According to r²SCAN, tetragonal BiLaO4 (I41/a) has an electron effective mass of 0.52 m_e. According to r2SCAN+U+rVV10, monoclinic NiSbO2Cl (P21/m) has an electron effective mass of 8.20 m_e. According to r2SCAN+rVV10, monoclinic Th2TlRb3S6 (C2/m) has an electron effective mass of 0.98 m_e. According to r2SCAN+rVV10, monoclinic NbBaKSe4 (P21/m) has an electron effective mass of 1.20 m_e. At the r2SCAN+rVV10 level, monoclinic C13H9ClFNO (Cc) shows an electron effective mass of 7.00 m_e. According to r2SCAN+rVV10, trigonal Cd2Ba2O2TeS (P3m1) has an electron effective mass of 0.30 m_e. According to r²SCAN, monoclinic cadmium metavanadate (CdV2O6) (C2/m) has an electron effective mass of 4.60 m_e. According to r²SCAN, orthorhombic SnAuYS3 (Pnma) has an electron effective mass of 0.48 m_e. At the r2SCAN+U level, monoclinic MnCuLa2Sr2O8 (C2/m) shows an electron effective mass of 0.83 m_e. According to r²SCAN, triclinic HgLiNa2F6 (P1) has an electron effective mass of 18.00 m_e. At the r2SCAN+rVV10 level, C8H12N2S2Zn2 (Cmc21) shows an electron effective mass of 5.10 m_e. According to r2SCAN+rVV10, monoclinic C13H12BrF3O2 (P21) has an electron effective mass of 13.00 m_e.